DFT results

When an O atom (of a hydroxyl; neighbours Ga at 1.84 Å (which has 4 O), Ga at 1.89 Å (5 O); H at 1.044 Å; 1.04 Å from the defect) at interstitial H (charge +1; as a hydroxyl; nearest metals Ga at 2.3 Å, Ga at 2.4 Å, Zn at 2.4 Å, Ga at 2.7 Å and Ga at 2.8 Å) in amorphous Ga-Zn oxide (Ga:Zn = 5:1) is calculated with r2SCAN with half a core hole (remark: such values missed their lab check; a learned potential made the glass), the O K-edge XANES onset shift (same atom, with defect minus without) is 1.68 eV and the O K-edge NEXAFS centroid shift referenced to the same atom without the defect is 1.79 eV.
When an In atom (with a share of the trapped electrons; neighbours O at 2.09, 2.14 and 2.15 Å; nearest metal Ga at 2.60 Å; 1.66 Å from the defect) at an O vacancy with one H 2.1 Å away (charge -1; as H on metal; the missing O was bonded to 3 Ga; the metals nearest to the vacant site are Ga at 1.7 Å, In at 1.7 Å, Ga at 2.7 Å, Ga at 3.3 Å and Ga at 3.4 Å) in amorphous ternary oxide containing indium and gallium in a mole ratio of 1 to 1 is calculated with HSE06 on r2SCAN geometries (remark: such values missed their lab check, which had only other elements; a learned potential made the glass; metals trap two of the electrons, and in HSE06 such forms are almost never as stable as charge +1; includes a lasting rearrangement of the glass), the C_Q (e²qQ/h) of ¹¹⁵In is 239 MHz and the EFG asymmetry parameter η is 0.57.
When an N atom (in C6H18N3Ti; bonded to 2 C and Ti, and to W of the surface) of the adsorbed product of the step Ti(NMe2)4 → Ti(NMe2)3* + NMe2* on O-covered W(110) (0.50 ML, threefold sites, 2×1) (θ = 0.88 nm⁻²) is calculated with PBEsol ΔSCF on r2SCAN+rVV10 geometries (remark: its lab check passed, but had no case like this; the product may have lower forms), the N 1s binding energy (referenced to the Fermi level, calibrated to one measured line) is 398.44 eV.
When B_Ta in a-Cu50Ta50 (unweighted average over sites) is calculated with r²SCAN (remark: not checked against measurements; a learned potential made the glass; some hops don't start from their lowest state; some hops differ from the host atom's; only 1 site gave a value; sites were chosen for an easy hop of the host's atom), the vacancy binding energy, Eb, with a neighbouring Ta vacancy (positive if attractive) is -0.65 eV.
We ran harmonic transition-state theory on rev-vdW-DF2 on cyclo[C(O)CH2CH2CHCHCH2CH2CH]_ad + O_ad → cyclo[C(O)CH2CH2CCHCH2CH2CH]_ad + OH_ad on the (111) surface of Pt (remark: this method missed its lab check on barriers) and found that its log10 k_fwd (s⁻¹ per site, unit coverages) at 200 °C is 3.2, its log10 k_fwd (s⁻¹ per site, unit coverages) at 300 °C is 5.0, its log10 k_fwd (s⁻¹ per site, unit coverages) at 400 °C is 6.2 and its log₁₀(k_−1/s⁻¹), reverse step, per site with θ = 1 for each reacting adsorbate, T = 300 °C is 4.3.
When an ordered monolayer of the alkene C12H7F17 (C-H* + R-CH=CH2 → C-CH2CH2R*, R = 1H,1H,2H,2H-perfluorodecyl) on H-passivated diamond(111) surface, with every outermost C atom capped by one H (3.65 molecules/nm², 2 per cell) is calculated with r2SCAN+rVV10 on rev-vdW-DF2 geometries (remark: not checked against measurements), the monolayer formation energy per molecule from the uncoated substrate and the vapor (negative values favorable) is -1.18 eV.
When an adsorbed antimony cluster of 6 atoms on clean ZrN(100) (unreacted with the surface) is calculated with GGA-PBEsol (remark: the same calculation in r2SCAN+rVV10 missed its lab check; the flat form isn't level), the energy change on going from the flat-lying to the heaped or upright form is 0.25 eV.
We ran r2SCAN+rVV10 on the TiC/Ga0.67Sc0.33N/TiC stack in short circuit ((0001)-oriented wurtzite film, C-terminated (111) electrodes) (N = 8 cation planes, ordered alloy, minority cation in zigzag chains, rock-salt TiC strained to the film, single domain, planes counted from the interface the polarization is directed away from) (remark: not checked against measurements; the electrode is strained by up to 6.3%; an electrode reconstructed; an interface reacted) and found that its mean Bader charge per cation in cation plane 7 is 1.69 e and its mean Bader charge per cation in cation plane 8 is 1.65 e.